GaPt₅P (space group P4/mmm, No. 123), using the Pt₅SnP cell parameters by HSE06 (remark: without LO-TO splitting) => highest Γ-point phonon frequency 326 cm^-1